Within r2SCAN+U, PdNiTl2F6 (space group No. 123) is found to have a calculated E_g of 1.59 eV. CoFeKAs2 (space group No. 11) was studied in r²SCAN, where its V/N equals 20.1 Å³/atom.